Formula	Symmetry	Case	Functional	Remark	Result
IrMnMoSi	#216	-	PBEsol+SOC	doubtful	mean density of states in a window of roughly ±0.2 eV centred on E<sub>F</sub> 0.344 states/eV per atom; maximum spin magnetic moment on a single atom 2.576 Bohr magnetons; magnitude of the largest atomic orbital magnetic moment 0.056 Bohr magnetons
SrSbO<sub>2</sub>Cl(110) slab	#11	10.5 Å film	HSE	-	CBM depth below vacuum 2.39 eV
ordered Cd<sub>0.4</sub>Zn<sub>0.6</sub>S<sub>0.8</sub>Se<sub>0.2</sub>(100) slab	#44	5.9 Å film	r2SCAN+rVV10	doubtful: it includes the strain energy of another functional's geometry	surface energy 0.62 J m-2
Rh3CrAs4	Pm	-	GGA-PBEsol	-	volume 15.0 Å^3/atom
Ni<sub>5</sub>Pd<sub>7</sub>	-	thin (100)-oriented layer, about 11 Å thick, with Cu for the outermost Ni	r²SCAN	-	mean density of states in a window of roughly ±0.2 eV centred on E<sub>F</sub> 0.754 states/eV per atom; spin polarization ratio near the Fermi energy -51.38 %; maximum spin magnetic moment on a single atom 1.153 Bohr magnetons
VGeO4	I41md	(110) surface, 4.4 Å film	HSE	-	CBM depth below vacuum 4.85 eV
Ti<sub>2</sub>MgCaO<sub>6</sub>	#146	neutral O vacancy (VO) (4-fold site), 40-atom cell	optB86b-vdW	-	computed width of the largest electronic gap close to E<sub>F</sub> 2.687 eV; computed energy of the lowest unoccupied state relative to the highest occupied state 0.713 eV
baddeleyite-type scandium oxide fluoride(010) slab	-	7.7 Å film	DFT-LDA	doubtful: it includes the strain energy of another functional's geometry	surface energy 2.23 J m-2